First-principles data

| formula | space group | method | result |
|---|---|---|---|
| YNi2Si2 | I4/mmm | PET-MAD-S 1.6 (machine-learned potential) | bulk modulus 133 GPa |
| Sr2FePtO6 | P4/mmm | HSEsol | magnetic moment 0.39 μB/atom |